First-principles data

1. baddeleyite-type hafnium(IV) oxide, Sn-Sn pair (Sn(Hf)–Sn(Hf)), charge -1, spin 1/2, about C1 symmetry, nucleus: O with 2 Hf at 2.01 to 2.10 Å and 1 Sn at 2.06 Å, 2.06 Å from the atom with the most spin: DD-PBE0 on HSE06 geometries (remark: this charge is never the stable one) isotropic ¹⁷O hyperfine coupling a -59.1 MHz, axial ¹⁷O hyperfine coupling b (A∥ = a + 2b) -9.40 MHz, quadrupole coupling eQVzz/h of ¹⁷O -2.08 MHz, net spin on the atom (in its Voronoi cell) 0.060 electrons
2. θ-aluminum(III) oxide [C2/m, no. 12], Si-Mg pair (Si(Al)–Mg(Al)), charge +1, spin 1/2, on the Al site with 4 O at a mean 1.77 Å and the Al site with 6 O at a mean 1.93 Å, about C1 symmetry, nucleus: O with 3 Al at 1.77 to 1.88 Å, 2.6 Å from the atom with the most spin: r2SCAN on HSE06 geometries (remark: HSE06, which gave the structure, may spread the hole too far; in a test radical the isotropic part was over 25% off the all-electron value) isotropic ¹⁷O hyperfine coupling a -15.4 MHz, axial ¹⁷O hyperfine coupling b (A∥ = a + 2b) -13.8 MHz
3. hafnium zirconate [Pc, no. 7], Ga-Al pair (Ga(Hf)–Al(Hf)), polar orthorhombic phase, Hf and Zr in alternate (001) planes, charge -1, spin 1/2, about C1 symmetry, nucleus: O with 1 Ga at 1.90 Å, 1 Zr at 2.16 Å and 1 Hf at 2.22 Å, 2.91 Å from the atom with the most spin: r2SCAN on HSE06 geometries (remark: this charge is never the stable one; in a test radical the isotropic part was over 25% off the all-electron value) isotropic ¹⁷O hyperfine coupling a -6.37 MHz, axial ¹⁷O hyperfine coupling b (A∥ = a + 2b) -5.25 MHz